First-principles data

Task: estimate the GGA-PBEsol result for CuNbO3 [R-3].
Answer: E_f -1.96 eV atom⁻¹

Q: What does r²SCAN give for Hf2Zr5TiC4N4 [C2/m]?
A: The E_f is -1.52 eV atom⁻¹.